Simulation summary

Compound; Space group; Functional; Shear elastic modulus [GPa]; E-modulus [GPa]
Fe5Co3Ni2; R-3m; r2SCAN; 64; 172
BiNbO4; Imm2; r2SCAN; 29; 67
H2Mn2Ti3; I4/mmm; PBEsol; 38; 107
AgCs3I2; Cmcm; r2SCAN; 4; 11
Be3HfMn2; P6/mmm; r2SCAN; 108; 247
In2GaAlAs4; I-4; r2SCAN; 37; 93
Ti4MoNi3; P4/mmm; r2SCAN; 44.6; 123
Bi2Ca2O12P2Si; P1; r2SCAN+rVV10; 29; 73
AsNiSc; F-43m; r2SCAN; 76; 189
FeRuSi; Cmcm; r2SCAN; 59; 163
Mn6O7Zn; R3; r2SCAN+U; 28; 78
AlB3Mo2O9; P-3; r2SCAN+U; 103; 265